First-principles data

AgIn(BF4)2 in P-3, trigonal; DFT-r2SCAN (remark: has imaginary modes; without LO-TO splitting); ω_max(Γ): 1084 cm^-1
YBiRuO6 in P-31c, trigonal; DFT-r2SCAN (remark: has imaginary modes; without LO-TO splitting); ω_max(Γ): 579 cm^-1
Pb3Ga10GeO20 in C2/m; DFT-r2SCAN (remark: without LO-TO splitting); ω_max(Γ): 794 cm^-1
LaGaF6 in R-3m, rhombohedral; DFT-r2SCAN (remark: has imaginary modes; without LO-TO splitting); ω_max(Γ): 604 cm^-1